Computed values

With r2SCAN+rVV10, we obtain for initially clean Si(100)-p(2×2) with buckled dimers after adsorption of 10.2 F atoms per nm² (cell area 1.18 nm²) (remark: a rebuilt layer, which a real surface needn't reach; from a provisional projection) a mean F-Si ICOHP for added F bonded to 1 Si of -8.37 eV and an ICOBI-derived mean bond order of F–Si bonds formed by added F having 1 Si in the first coordination shell of 0.68.
Calculations on F/NH-terminated β-Si3N4(0001) (6.0 F/nm², 6.0 NH/nm²) after adsorption of 4.0 HF/nm² (cell area 1.50 nm²) with r2SCAN+rVV10 (remark: a rebuilt layer, which a real surface needn't reach; from a provisional projection) yield a mean F-Si ICOHP for added F bonded to 1 Si of -8.82 eV and an ICOBI-derived mean bond order of F–Si bonds formed by added F having 1 Si in the first coordination shell of 0.65.
Calculations on Si0.5Ge0.5(100), with OH on each dimer's Si and H on its Ge, on alternate sides of the row, after replacing 1.6 OH per nm² by F (cell area 1.23 nm²) with r2SCAN+rVV10 (remark: from a provisional projection; one random arrangement of the alloy) yield a mean F-Si ICOHP for added F bonded to 1 Si of -8.02 eV and an ICOBI-derived mean bond order of F–Si bonds formed by added F having 1 Si in the first coordination shell of 0.65.
With r2SCAN+rVV10, we obtain for α-quartz SiO2(0001) with 9.7 OH per nm² before adsorption, all in geminal Si(OH)2 pairs, after taking up 0.7 HF per nm² (cell area 1.44 nm²) (remark: from a provisional projection) a mean F-Si ICOHP for added F bonded to 1 Si of -8.98 eV and an ICOBI-derived mean bond order of F–Si bonds formed by added F having 1 Si in the first coordination shell of 0.66.
With r2SCAN+rVV10, we obtain for initially bare NiSi(010), in the setting Pnma, whose b is the shortest axis, after adsorbing 0.9 F per nm² (1.13 nm² cell) (remark: a rebuilt layer, which a real surface needn't reach; from a provisional projection; the starting surface has a lower form) a mean F-Si ICOHP for added F bonded to 1 Si of -7.78 eV and an ICOBI-derived mean bond order of F–Si bonds formed by added F having 1 Si in the first coordination shell of 0.61.